Computed values

formula & symmetry & system & method & remark & E_f [eV] \\
\hline
Cu2 Rh3 Y1 & P6/mmm, no. 191 & neutral oxygen at an interstitial site (O_i), 36-atom supercell, referenced to the pure elements & r2SCAN+rVV10 & doubtful: it includes the strain energy of another functional's geometry & -2.2 \\